First-principles data

Formula	Space group	Case	Theory	Remark	Result
β-Si3N4	P63/m	C on Si's site next to interstitial H, net spin 1 μB at charge -2 and 0 μB at charge -3, in a metastable form at charge -3	HSE	it has rearranged away from the named sites; one charge is never the lowest (negative U); such values missed their lab check	ΔE_rel at q = -2, initial geometry q = -3 1.83 eV; Huang–Rhys factor in charge state -2, starting from the geometry of charge state -3 34; ħω_eff, charge state q = -2, along the -2/-3 configuration coordinate 50 meV; ΔE_rel at q = -3, initial geometry q = -2 1.85 eV; Huang–Rhys factor in charge state -3, starting from the geometry of charge state -2 23; ħω_eff, charge state q = -3, along the -2/-3 configuration coordinate 77 meV
CH2NC adsorbed on the Ni(111) surface	-	-	r2SCAN+rVV10//rev-vdW-DF2	the same calculation in rev-vdW-DF2 missed its lab check	formation energy relative to CH4(g), NH3(g) and H2(g) 3.71 eV
the gas-phase dissociative ionization e⁻ + InCl3(NMe3) → InCl2(NMe3) + Cl⁺ + 2 e⁻	-	-	r2SCAN-D4//ωB97X-D3(BJ)	not checked against measurements	thermodynamic energy threshold E_thr at 0 K 17.03 eV
180° (010) wall between ferroelectric domains of Pca21 orthorhombic ZrO2	-	with the tetragonal pattern reversed and the polar layers shifted by half a cell, strained across the polar axis by 0% along a and +1.5% along b	r2SCAN+rVV10	not checked against measurements	calculated VBM–CBM gap (of a single domain, on the supercell's k-mesh) 4.4 eV; calculated VBM–CBM gap (with the walls, on the supercell's k-mesh) 3.9 eV; ΔEv (relative to single domain) 0.34 eV; CBO relative to a single domain -0.19 eV
In-Ga-Zn oxide (amorphous, 2:2:1 metal atomic ratio)	-	O atom (bonded to 1 In, 1 Ga and 2 Zn at 1.88 to 2.16 Å), non-defective cell, melt-quench realization 2	r2SCAN with semicore states	such values missed their lab check; a learned potential made the glass	NQCC C_Q for ¹⁷O 2.10 MHz
surface dissociation step CCHCHCHC* + * → CCHCHCC* + H* on Al/Sc-terminated Al3Sc(111)	-	-	optB88-vdW//rev-vdW-DF2	not checked against measurements	reaction energy with each species adsorbed separately 0.42 eV
C at the Σ9 (221)[1-10] symmetric tilt grain boundary in fcc Cu	-	interstitial, 1.3 solute atoms per nm²	r2SCAN + Landauer transport	this method missed its lab check on pure metals' clean boundaries; may not be converged	increase in resistance-area product over the clean boundary 0.074 fΩ m²; area-specific resistance 0.322 fΩ m²; average electron reflection coefficient 26.9 %; area-normalised Landauer conductance, G/A 0.8333 ×10¹⁵ S/m²
gas-phase dissociative electron attachment e⁻ + Hf(CH2SiMe3)Cl3 → Hf(CH2SiMe3)Cl2⁻ + Cl	-	-	PBE0-D3(BJ)//ωB97X-D3(BJ)	not checked against measurements	thermodynamic energy threshold E_thr at 0 K 4.38 eV